{"compound": "amorphous organosilicate dielectric (SiCOH) containing one -CH3 group per silicon atom (simulated as Si₂₂C₂₂O₃₃H₆₆)", "system": "reaction Si-CH3 + H2 → Si-H + CH4 of one molecule with one Si-CH3 bond, scission of a representative 1.84 Å bond, with 3 O and 1 C around the attacked silicon and 3 H and 1 Si around the leaving carbon, whose other bonds lie 111°, 111° and 111° from it", "method": "r2SCAN on r2SCAN+rVV10 geometries", "remark": "not checked against measurements; the glass is a bond-switching model", "encounter complex energy relative to the infinitely separated molecule and glass [eV]": -0.03}